Calculated properties

Q: What does r²SCAN give for Ag6CrF12 (space group R-3)?
A: The energy of formation is -1.7 eV/atom.

Task: estimate the r²SCAN result for V12Sn3P (space group Pmmm).
Answer: energy of formation -0.2 eV/atom

Q: What does r²SCAN give for Ba2Pt4InSb3 (space group P-4m2)?
A: The energy of formation is -0.9 eV/atom.

Task: estimate the r²SCAN result for Ag5Au12Al2 (space group Immm).
Answer: energy of formation -0.1 eV/atom

Q: What does r2SCAN+U give for CsTlNpF6 (space group P312)?
A: The energy of formation is -3.3 eV/atom.

Q: What does r²SCAN give for Ru4RhGa5 (space group P4/mmm)?
A: The energy of formation is -0.4 eV/atom.

Q: What does r²SCAN give for Sc5Cu2Bi (space group I4/mcm)?
A: The energy of formation is -0.4 eV/atom.

Task: estimate the r²SCAN result for CaPdZnGa (space group R3m).
Answer: energy of formation -0.6 eV/atom

Task: estimate the r2SCAN+rVV10 result for Ba3Ga2As4 (space group C2/m).
Answer: energy of formation -1.0 eV/atom

Q: What does r2SCAN+U give for Cu4OF5 (space group P2/c)?
A: The energy of formation is -1.5 eV/atom.

Q: What does r²SCAN give for Ba6Sn2F (space group P21/c)?
A: The energy of formation is -1.1 eV/atom.

Task: estimate the r²SCAN result for Li4TiIrO6 (space group C2).
Answer: energy of formation -2.2 eV/atom